{"formula": "Ag5InSn2", "sg": "No. 25", "case": "under an applied pressure of 4 GPa", "xc": "PBE+D3(BJ)", "D(E) averaged from about 0.2 eV below to about 0.2 eV above EF [states/eV per atom]": 0.274}
{"formula": "SbGaSe2Te", "sg": "R3m", "xc": "PBEsol+D3(BJ)", "remark": "doubtful: it includes the strain energy of another functional's geometry", "ΔEf [eV atom⁻¹]": -0.25}